Simulation summary

We ran HSE on MnU₂N₃ (space group No. 71) and found that its calculated band gap is 0.00 eV.
We ran HSE on NaAgGaF₆ (space group No. 102) and found that its calculated band gap is 2.48 eV.
When LaZrTa₃O₁₁ (space group No. 5) is calculated with HSE, the calculated band gap is 4.96 eV.
We ran HSE on Ba₃YIrO₆ (space group No. 167) and found that its calculated band gap is 3.43 eV.
When ZnFeSi₄O₁₀ (space group No. 130) is calculated with HSE, the calculated band gap is 4.25 eV.
When (O2)Bi2F7 (space group C2/m) is calculated with HSE, the calculated band gap is 0.00 eV.
When Tl₃ScU₂Se₆ (space group No. 12) is calculated with r²SCAN+rVV10, the calculated band gap is 0.57 eV.
We ran HSE on ZnIn₂Te₂S₂ (space group No. 1) and found that its calculated band gap is 1.79 eV.
When RaPt₂S₄ (space group No. 11) is calculated with r²SCAN, the calculated band gap is 1.45 eV.
We ran HSE on RuO4 (space group P-43n) and found that its calculated band gap is 3.56 eV.
We ran r²SCAN on Sr₂CaBiO₆ (space group No. 14) and found that its calculated band gap is 0.00 eV.
We ran HSE on Na₂Ba₂BiSb (space group No. 187) and found that its calculated band gap is 0.67 eV.
When SnTeSe4 (space group P2/m) is calculated with HSE, the calculated band gap is 0.22 eV.
We ran HSE on C₃H₁₀Mn₂N₂Se₂ (space group No. 36) and found that its calculated band gap is 3.98 eV.
When GdI₃ (space group No. 12) is calculated with HSE, the calculated band gap is 3.50 eV.
When Cs₄V₂O₃(SO₄)₄ (space group No. 2) is calculated with HSE, the calculated band gap is 3.40 eV.
When Li₂Ca₂Si₂O₇ (space group No. 178) is calculated with HSE, the calculated band gap is 6.61 eV.
We ran HSE on VSF₃ (space group No. 14) and found that its calculated band gap is 2.09 eV.
When LiTiTe₂ (space group No. 164) is calculated with HSE, the calculated band gap is 0.90 eV.
When Li₆Pt₂O₇ (space group No. 2) is calculated with r²SCAN, the calculated band gap is 1.67 eV.
When Ba2ErRuO6 (space group Fm-3m) is calculated with r²SCAN (remark: 4f levels left out), the calculated band gap is 0.92 eV.
When U2Np3TaN6 (space group C2/m) is calculated with HSE, the calculated band gap is 0.00 eV.
We ran HSE on HgTlAt (space group No. 129) and found that its calculated band gap is 0.67 eV.
When La₃GaSi₃ (space group No. 44) is calculated with HSE, the calculated band gap is 0.00 eV.
When HfOsIrGa (space group F-43m) is calculated with HSE, the calculated band gap is 0.51 eV.
We ran HSE on CoNiIr (space group No. 63) and found that its calculated band gap is 0.00 eV.
We ran HSE on Li₂SnVBr₆ (space group No. 146) and found that its calculated band gap is 3.52 eV.
When ThOs4As12 (space group Im-3) is calculated with HSE, the calculated band gap is 0.71 eV.
We ran HSE on Ca₄PbSn (space group No. 123) and found that its calculated band gap is 0.93 eV.
We ran HSE on Co₅FeS₈ (space group No. 216) and found that its calculated band gap is 1.34 eV.
When K₃FeAs₂O₆ (space group No. 164) is calculated with HSE, the calculated band gap is 2.59 eV.
When Ce3Zn11 (space group Immm) is calculated with r²SCAN, the calculated band gap is 0.00 eV.